First-principles data

compound; space group; functional; result
Si(NH3)2F4·2NH3; Cmce, No. 64; r²SCAN+rVV10; "mean force-constant self-term for Si 604 N/m; mean force-constant self-term for N 827 N/m; mean force-constant self-term for H 265 N/m; mean force-constant self-term for F 168 N/m"
6H-CdI2; P-3m1, No. 164; r²SCAN+rVV10; "mean force-constant self-term for Cd 55 N/m; mean force-constant self-term for I 53 N/m"
SrCeI4; C2/c, No. 15; r²SCAN+U; "mean force-constant self-term for Sr 39 N/m; mean force-constant self-term for Ce 79 N/m; mean force-constant self-term for I 44 N/m"
CuV2O6; C2/c, No. 15; r²SCAN; "mean force-constant self-term for Cu 190 N/m; mean force-constant self-term for V 732 N/m; mean force-constant self-term for O 251 N/m"
AcOBr; P4/nmm, No. 129; r²SCAN; "mean force-constant self-term for Ac 175 N/m; mean force-constant self-term for O 124 N/m; mean force-constant self-term for Br 49 N/m"
NaBa3RuO6; R-3c, No. 167; r²SCAN; "mean force-constant self-term for Na 65 N/m; mean force-constant self-term for Ba 109 N/m; mean force-constant self-term for Ru 506 N/m; mean force-constant self-term for O 138 N/m"
Bi4GeTe7; P-3m1, No. 164; r²SCAN+rVV10; "mean force-constant self-term for Bi 73 N/m; mean force-constant self-term for Ge 35 N/m; mean force-constant self-term for Te 68 N/m"
Y2Ni2Ga; Immm; r²SCAN; "mean force-constant self-term for Y 91 N/m; mean force-constant self-term for Ni 72 N/m; mean force-constant self-term for Ga 97 N/m"